When a single zinc adatom at an A-type step, with its square microfacet, on Ru(0001) is calculated with transition-state theory on RPBE with PBEsol's prefactor (remark: the same calculation in r2SCAN+rVV10 missed its lab check on barriers; only a scale, as the barrier is under 3 kT), the rate constant k(25 °C) per path for terrace hops is 1.3e+11 s⁻¹, the rate constant k(100 °C) per path for terrace hops is 2.2e+11 s⁻¹, the rate constant k(250 °C) per path for terrace hops is 4e+11 s⁻¹ and the rate constant k(400 °C) per path for terrace hops is 5.7e+11 s⁻¹. When Zr adatom at a close-packed V(110) step is calculated with transition-state theory on RPBE with PBEsol's prefactor (remark: the same calculation in r2SCAN+rVV10 missed its lab check on barriers), the rate constant k(25 °C) per path for terrace hops is 2.1e+10 s⁻¹ and the rate constant k(100 °C) per path for terrace hops is 5.2e+10 s⁻¹. We ran transition-state theory on PBEsol with r²SCAN+rVV10's prefactor on a single Ta adatom at a close-packed step of Pt(100) (remark: the same calculation in r2SCAN+rVV10 missed its lab check on barriers; the adatom is metastable, as it's lower once it enters or rearranges the surface) and found that its rate constant k(25 °C) per path for terrace hops is 5.2e-23 s⁻¹, its rate constant k(100 °C) per path for terrace hops is 5e-16 s⁻¹, its rate constant k(250 °C) per path for terrace hops is 4.5e-08 s⁻¹ and its rate constant k(400 °C) per path for terrace hops is 0.0011 s⁻¹. We ran transition-state theory on PBEsol on a single aluminum adatom at an A-type step, with its square microfacet, on Pd(111) (remark: the same calculation in r2SCAN+rVV10 missed its lab check on barriers; the adatom is metastable, as it's lower once it enters or rearranges the surface; only a scale, as the barrier is under 3 kT) and found that its rate constant k(400 °C) per path for terrace hops is 2.5e+11 s⁻¹.